DFT results

NbAs (I41md), free-standing 1.13 nm thick (112) film, 10 atomic layers, unlike faces with the top one Nb-terminated, with 3.2 N atoms/nm² adsorbed in an ordered layer on the top face, 300 K, current along [1-10] | RPBE on rescaled r²SCAN geometries (remark: not checked against measurements; functionals differ widely on its moments) | ballistic Landauer conductance per unit width at μ − E$_{F}$ = -0.2 eV: 2.38 G₀/nm | ballistic Landauer conductance per unit width at μ − E$_{F}$ = -0.1 eV: 1.79 G₀/nm | ballistic Landauer conductance per unit width at μ − E$_{F}$ = +0.1 eV: 2.27 G₀/nm | ballistic Landauer conductance per unit width at μ − E$_{F}$ = +0.2 eV: 2.32 G₀/nm